tetragonal CsSnIBr2 [P4/mmm], uniaxially strained by +2% along [110]
functional: DFT (r2SCAN)
avg. transverse strain ε_T: -0.609 %

wurtzite copper(I) iodide [P6_3mc], uniaxially strained by +0.8% along [0001]
functional: DFT (PBE)
avg. transverse strain ε_T: -0.206 %

rhombohedral Zn2HfSnO6 [R3], uniaxially strained by -1% along [0001]
functional: DFT (PBE)
avg. transverse strain ε_T: 0.247 %

tetragonal SrPbZrTiO6 [P4mm], uniaxially strained by -3% along [001]
functional: DFT (PBEsol)
avg. transverse strain ε_T: 0.881 %

hexagonal CoCuSn2 [P-6m2], uniaxially strained by -3% along [11-20]
functional: DFT (PBE)
avg. transverse strain ε_T: 1.239 %

trigonal AgCu2Sb [P3m1], uniaxially strained by +1.5% along [11-20]
functional: DFT (PBE)
avg. transverse strain ε_T: -0.794 %

rhombohedral Sc3In2N5 [R-3m], uniaxially strained by -2.4% along [0001]
functional: DFT (PBEsol)
avg. transverse strain ε_T: 0.523 %

rhombohedral Pb7S4Se3 [R-3m], uniaxially strained by +1.5% along [0001]
functional: DFT (PBE)
avg. transverse strain ε_T: -0.490 %

Cd2STe [R3m], +2% uniaxial strain along [1-100]
functional: DFT (PBEsol)
avg. transverse strain ε_T: -0.691 %

tetragonal TiIrO4 [I-4m2], uniaxially strained by -1% along [110]
functional: DFT (PBE)
avg. transverse strain ε_T: 0.429 %

trigonal SnSi2Ge3 [P3m1], uniaxially strained by -2% along [0001]
functional: DFT (PBEsol)
avg. transverse strain ε_T: 0.406 %

hexagonal Ga2TeSe [P-6m2], uniaxially strained by -1% along [1-100]
functional: PBE+D3(BJ)
avg. transverse strain ε_T: 0.248 %

tetragonal BaPbZr2O6 [P4/mmm], uniaxially strained by -1.6% along [001]
functional: DFT (PBEsol)
avg. transverse strain ε_T: 0.350 %

Sr2ZrSnO6 [I4/m], +0.8% uniaxial strain along [001]
functional: DFT (PBEsol)
avg. transverse strain ε_T: -0.228 %

tetragonal Ta2NbCo9 [P4/mmm], uniaxially strained by -1.5% along [110]
functional: DFT (PBE)
avg. transverse strain ε_T: 0.378 %

hexagonal NbCrGe [P-62m], uniaxially strained by +1.5% along [0001]
functional: DFT (PBEsol)
avg. transverse strain ε_T: -0.509 %

trigonal HfZrS4 [P-3m1], uniaxially strained by -1.6% along [1-100]
functional: PBE+D3(BJ)
avg. transverse strain ε_T: 0.281 %

rhombohedral InGa3O6 [R3], uniaxially strained by +1.2% along [0001]
functional: DFT (PBE)
avg. transverse strain ε_T: -0.259 %

Ga2Al2BP5 [R3m], -1.5% uniaxial strain along [11-20]
functional: DFT (PBE)
avg. transverse strain ε_T: 0.346 %

W7Mo [P-4m2], -1% uniaxial strain along [110]
functional: DFT (r2SCAN)
avg. transverse strain ε_T: 0.335 %

trigonal AuCuSn2 [P-3m1], uniaxially strained by -0.75% along [1-100]
functional: DFT (PBE)
avg. transverse strain ε_T: 0.322 %

Zn2SSe [P3m1], +1% uniaxial strain along [11-20]
functional: DFT (PBE)
avg. transverse strain ε_T: -0.284 %

trigonal CdMgSSe [P3m1], uniaxially strained by +1.5% along [1-100]
functional: DFT (PBE)
avg. transverse strain ε_T: -0.508 %

rhombohedral TiRuO3 [R3c], uniaxially strained by +2% along [0001]
functional: DFT (r2SCAN)
avg. transverse strain ε_T: -0.968 %